First-principles data

At the transition-state theory on HSE06-D3(BJ)//r2SCAN+rVV10 level, tricarbonyl(trimethylenemethane)ruthenium adsorbed on a full inhibitor layer of (dimethylamino)trimethylsilane (bound by SiMe3(NMe2) + H* → SiC3H9* + C2H7N; 0.7 per nm²) on methylated a-SiO2 (SiOCH model) with 2.8 Si-CH3 and 1.4 OH per nm² (in-plane cell area 1.45 nm²) (remark: not checked against measurements; one patch of a glass that a learned potential made; the slab may have a lower form; with estimated vibrations) shows a log10 of the rate coefficient for molecular desorption in s⁻¹ at 150 °C of 11.5 and a log10 of the rate coefficient for molecular desorption in s⁻¹ at 250 °C of 12.6.